Computed values

compound & method & remark & result \\
\hline
YGe on top of Ge(100) & DFT-r2SCAN & - & interfacial energy γ 0.64 J/m^2 \\
crystalline Ru$_{3}$Al on an a-ZrO$_{2}$ substrate, with 4.5 O/nm² at the interface & r²SCAN with HSE06 band edges & a learned potential made the glass; doubtful & Schottky barrier height for holes 3.433 eV \\
SiGe(110) on top of TiO$_{2}$(112) [I4$_{1}$/amd] & r²SCAN+rVV10 & - & ideal work of separation (W$_{sep}$) 1.19 J/m^2; shortest interfacial contact distance 1.65 Å; dipole-induced potential shift at the interface -0.31 eV \\
monolayer MoSe2 on Nb(100) & r²SCAN+rVV10 with HSE06 band edges & the sheet didn't stay whole; this method failed a lab check: a barrier's change between two contacts, against spectra & Schottky barrier height for electrons 1.034 eV; Schottky barrier height for holes 0.771 eV \\
Sr$_{2}$NBr(10$\bar{1}$4) on top of Pb$_{2}$O$_{3}$(10$\bar{1}$) & r²SCAN+rVV10 with HSE06 band edges & - & valence-band edge of Sr$_{2}$NBr above that of Pb$_{2}$O$_{3}$ 1.32 eV; conduction-band edge of Sr$_{2}$NBr above that of Pb$_{2}$O$_{3}$ 2.21 eV \\
GaN with an a-Ta$_{0.6}$Sc$_{0.4}$O$_{2.1}$ overlayer & r²SCAN with hybrid band edges & a learned potential made the glass; this method failed a lab check: barrier for electrons & conduction band offset (barrier for electrons) 1.726 eV \\
KGa$_{3}$(112) on top of tetragonal BaTiO$_{3}$(100) & r²SCAN+rVV10 & - & ideal work of separation (W$_{sep}$) 0.90 J/m^2; shortest interfacial contact distance 1.93 Å; dipole-induced potential shift at the interface -0.56 eV \\
NbNi$_{3}$ on top of BeTe(110) & r²SCAN with HSE06 band edges & this method failed its lab check & Schottky barrier height for electrons 1.67 eV; Schottky barrier height for holes 0.74 eV \\
Hf on top of ZnSe(001) & DFT-r2SCAN & - & interfacial energy γ -0.49 J/m^2 \\
P-6m2 TaN(11-20) on R-3m B(10-11) & r²SCAN+rVV10 & - & shortest interfacial contact distance 1.49 Å; dipole-induced potential shift at the interface 0.17 eV \\
LaS on top of 4H-SiC(0001) & r²SCAN with HSE06 band edges & this method failed its lab check & Schottky barrier height for electrons 0.85 eV; Schottky barrier height for holes 2.28 eV \\
SrHf$_{x}$Ti$_{1-x}$O$_{3}$ (x = 0.5)/PbTiO$_{3}$ heterostructure, pseudomorphic on Sr$_{0.5}$Pb$_{0.5}$TiO$_{3}$(001) & a dielectric-dependent hybrid + SOC & - & valence-band edge of SrHf$_{0.5}$Ti$_{0.5}$O$_{3}$ above that of PbTiO$_{3}$ -1.332 eV; calculated energy gap of SrHf$_{0.5}$Ti$_{0.5}$O$_{3}$ 4.778 eV; calculated energy gap of PbTiO$_{3}$ 2.444 eV \\
Cd$_{3}$Mo on an a-ZrO$_{2}$ substrate & DFT-r2SCAN & a learned potential made the glass; this method failed a lab check: effective work function on HfO₂ & effective metal work function 3.887 eV \\
monolayer PtSe2 on Zn(10-10) & r²SCAN+rVV10 with HSE06 band edges & this method failed a lab check: a barrier's change between two contacts, against spectra & Schottky barrier height for electrons 0.755 eV; Schottky barrier height for holes 0.986 eV \\
cubic C(110) on top of AgAlTe$_{2}$(110) & r²SCAN+rVV10 with HSE06 band edges & - & valence-band edge of C above that of AgAlTe$_{2}$ -0.67 eV; conduction-band edge of C above that of AgAlTe$_{2}$ 2.67 eV \\
HfSiO$_{4}$(101) on top of Ag$_{2}$ZnSnS$_{4}$(103) & r²SCAN+rVV10 with HSE06 band edges & - & valence-band edge of HfSiO$_{4}$ above that of Ag$_{2}$ZnSnS$_{4}$ -1.90 eV; conduction-band edge of HfSiO$_{4}$ above that of Ag$_{2}$ZnSnS$_{4}$ 4.06 eV \\